Calculated properties

Crystal  Symmetry  Functional  Result
F6Fe  C2/c, monoclinic  r²SCAN+U+rVV10  Fe-site V_zz -5.95 ×10²¹ V/m²; η_Q(Fe) 0.44
MnO6SbZn2  P21/m, monoclinic  r²SCAN+U  Mn–O nearest-neighbor distance 1.92 Å; Sb–O nearest-neighbor distance 1.93 Å; Zn–O nearest-neighbor distance 1.98 Å
Sr2Co3  P-3m1  r²SCAN+rVV10  average Bader charge of Co -0.53 e
BaCrH8Mg2  P-3m1, trigonal  r²SCAN shifted to the HSE06 gap  ordinary index n_o at 589 nm (E ⊥ c) 0.96; refractive index n in the crystallographic c direction at λ = 589 nm 2.15
Al3MnRh4  I4/mmm, tetragonal  DFT (r2SCAN)  site-resolved magnetic moment (Mn) 3.90 μB; site-resolved magnetic moment (Rh) 0.21 μB
Ca2Ge3PtZn4  P-4m2, tetragonal  DFT (r2SCAN)  4p-projected electron count per Ge site in the occupied bands 4.0; Ge 4p-band center vs. E_F (occupied states) -2.97 eV
NbTa4Ti2  P-1, triclinic  DFT (r2SCAN)  colour parameter L* 75; a* coordinate in CIELAB color space 4; b* (CIELAB color) 1; chroma C* 4
ScPaI6  C2/m  r²SCAN+rVV10  effective mass of electrons in the [101] direction 0.55 m_e; effective mass of electrons in the [10−1] direction 5.8 m_e
AgS4TiZr  Imm2, orthorhombic  DFT (r2SCAN)  bulk modulus divided by modulus of rigidity 3.34; longitudinal sound velocity v_L 5.08 km/s; transverse speed of sound 2.35 km/s; mean acoustic wave velocity 2.64 km/s; T_D 286 K; minimal lattice thermal conductivity (k_min) 0.72 W/m-K
PS4V  C2/m, monoclinic  r²SCAN+rVV10 shifted to the HSE06 gap  refractive index n_b at 589 nm 3.36; index of refraction at 589 nm approximately perpendicular to the bc-plane 2.71; 589 nm refractive index for polarization 5° off the c-axis 4.79
AgMnCrCl6  P-31c  r²SCAN+U  width of the fully spin-polarized energy window below the VBM 0.40 eV; opposite-spin conduction band edge above the CBM 1.22 eV
Cl12Ge5Mn  C2/m, monoclinic  r²SCAN+U+rVV10  Mn-site V_zz 0.79 ×10²¹ V/m²; η_Q(Mn) 0.06; absolute value of the nuclear quadrupole coupling constant of manganese 6.34 MHz; highest ν_NQR(Mn) 1.90 MHz
BaNi2Sn2  C2/m, monoclinic  DFT (r2SCAN)  average volume per atom 23.4 A^3/atom
K4O5W  P-1, triclinic  hybrid DFT (HSE06)  theoretical smallest valence-to-conduction band separation at the same k-point 4.96 eV; bandgap calculated with spin–orbit coupling (SOC) 4.94 eV; theoretical minimum direct band gap with spin-orbit coupling 4.96 eV
CaTiIr2Ge  I-4m2  DFT (r2SCAN)  density of states at the Fermi level with spin-orbit coupling 0.56 per eV per atom
K3YAc2O6  C2/m  DFT (r2SCAN)  m_h* (4° from a) 2.2 m_e; effective mass of holes in the b direction 2.8 m_e; hole effective mass m_h* at 4° from the (001) normal 23 m_e
La2O7SrTe  P21/c, monoclinic  DFT (r2SCAN)  5d-projected electron count per La site in the occupied bands 1.1; VBM-referenced center of mass of the occupied La 5d partial DOS -2.11 eV; 4f-projected electron count per La site in the occupied bands 0.2; VBM-referenced center of mass of the occupied La 4f partial DOS -1.19 eV; 5s-projected electron count per Te site in the occupied bands 0.7; VBM-referenced center of mass of the occupied Te 5s partial DOS -8.71 eV
C16H10O10Zn2  P-1  r²SCAN+rVV10  modulus of rigidity 12.8 GPa; Young's modulus 33.2 GPa; Poisson's ratio 0.29; volumetric mass density 2.25 g/cm3; modulus of hydrostatic compression 21.5 GPa; universal anisotropy 4.8
LiIn2PaSe4  P2/m  r²SCAN+rVV10  theoretical smallest valence-to-conduction band separation at the same k-point 0.73 eV; bandgap calculated with spin–orbit coupling (SOC) 0.26 eV
H4I3InN  Pmm2, orthorhombic  r²SCAN+rVV10  N–H nearest-neighbor distance 1.02 Å; H–I nearest-neighbor distance 2.73 Å; In–I nearest-neighbor distance 2.98 Å
KAgPuBr6  P-31c  r²SCAN+rVV10  electron effective mass for density of states calculations 13 m_e; N_C (300 K) 1.2e+21 cm^-3; energy of the next same-spin conduction band above the lowest conduction band 0.22 eV; effective hole mass 9.1 m_e; hole DOS effective mass 6.6 m_e; effective DOS N_v (T = 300 K) 4.3e+20 cm^-3
F6FrSb  R-3, rhombohedral  r²SCAN shifted to the HSE06 gap + spin-orbit coupling  long-wavelength index of refraction 1.46; high-frequency dielectric constant 2.12; refractive index n (λ = 589 nm) 1.46; zero-frequency electronic birefringence Δn(0) 0.008; Δn at 589 nm 0.008; ν_d 83
As3GeLaRh6  P-6m2, hexagonal  DFT (r2SCAN)  spectral reflectance R(λ) at 450 nm 51 %; spectral reflectance R(λ) at 550 nm 54 %; spectral reflectance R(λ) at 633 nm 52 %; spectral reflectance R(λ) at 650 nm 52 %
Fe8La3Mg  R3m, rhombohedral  DFT (r2SCAN)  La 5d projected DOS at the Fermi level (states/eV per La atom) 0.48; La 4f projected DOS at the Fermi level (states/eV per La atom) 0.078; Fe 3d projected DOS at the Fermi level (states/eV per Fe atom) 0.71